Calculated properties

Crystal & Symmetry & Case & Functional & Remark & Result \\
\hline
bare Cu(111) surface & - & ordered monolayer of the sulfonic acid C12H26O3S (R-SO3H → RSO3* + ½ H2, R = dodecyl), 3.64 × 10¹⁴ molecules/cm², 1 per cell & rev-vdW-DF2 & not checked against measurements & average reaction energy per adsorbate (uncoated surface and gas as reference, negative = favourable) -1.82 eV; energy change per unit area on reaction of the gas with the uncoated surface (negative if energy is released) -6.6 eV/nm²; bare-substrate work function 5.07 eV \\
hydrogen-covered Si(001)-(2×1) surface, apart from the reaction site, with one carbon atom in the nearest equivalent top-layer site that has no bond to the reaction site & - & reaction Si2H6(g) → SiH3* + SiH3* (dissociative adsorption) at the two atoms of one dimer (bare Si and bare Si), in-plane supercell area 2.36 nm² & HSE06-D3(BJ)//r2SCAN+rVV10 with a CCSD(T) cluster correction & r2SCAN+rVV10 missed its lab check on barriers & surface reaction barrier from the adsorbed reactant, E_act 0.47 eV; ΔETS with reactants at infinite separation as reference 0.09 eV; activation energy for the back reaction 2.77 eV; effective energy barrier (largest climb from any state to any later state on the path) 0.47 eV \\
NbSi2 & P6222, #180 & Si excess of 0.2 at.% & r2SCAN + transition-state theory with r2SCAN vibrations & this method missed its lab check on diffusion in compounds; a lower path may exist & Ea(Df.u., ∥ c, 300 °C) for net transport of whole formula units, non-tracer 3.98 eV; lg(D∥c/(cm²/s)) for net, non-tracer transport of complete formula units, T = 100 °C -57.0; lg(D∥c/(cm²/s)) for net, non-tracer transport of complete formula units, T = 300 °C -38.2; lg(D∥c/(cm²/s)) for net, non-tracer transport of complete formula units, T = 400 °C -33.0; D0,c(formula unit), net transport, not tracer 0.0006 cm²/s; activation volume of the effective mass-transport diffusion coefficient of complete formula units, non-tracer, ∥ c 1.13 atomic volumes \\
gaseous ZnCl(OtBu)⁺ & - & doublet, cation of: (tert-butoxo)chlorozinc & ωB97X-D3(BJ) & - & zero-point energy 3.409 eV \\
amorphous oxide of In and Zn in the atomic ratio 1:1 & - & Zn atom (bonded to 4 O at 1.89 to 2.08 Å) (the lower in coupling of 2 such), defect-free, melt-quenched sample 2 & r2SCAN with semicore states & such values missed their lab check; a learned potential made the glass & ⁶⁷Zn NMR quadrupolar coupling parameter C_Q -25.8 MHz \\
Gd-doped m-Hf0.5Zr0.5O2 (P21/c), 12.5 cat% Gd, with 3.12% compensating O vacancies & - & polar-phase (001) in-plane lattice, ε∥ = -2%, this phase in its lowest-energy epitaxial orientation, single quasirandom Hf14Zr14Gd4O62 supercell & r2SCAN+rVV10 & - & average transverse effective charge Z*T of Gd 4.01 e; average transverse effective charge Z*T of Hf 5.14 e; average transverse effective charge Z*T of Zr 5.20 e; average transverse effective charge Z*T of O -2.59 e \\
gas-phase reaction MoO2Br2 + SiH3OSiOSiH3 → MoO2(SiBr(OSiH3)2)Br & - & second reactant: a molecular model of a twofold Si, which is a silylene; surface modeled: silica & r2SCAN-D4//ωB97X-D3(BJ) & not checked against measurements; a species has a lower, rearranged form & ΔHr(T = 298 K) -126.1 kJ/mol \\
B–F bond cleavage in [B(OH)F2-F]⁻ by OH⁻ in aqueous solution & - & microsolvated by 3 additional H2O, c(etchant) = 1 mol/L, dissociative path & ωB97M-V/C-PCM//B3LYP-D4 & this method missed its lab check; the change with temperature is unreliable; continuum solvation is poor at so high a charge & log10 k (Eyring, per bond, k in s⁻¹, 80 °C, 1 M etchant) -1.7 \\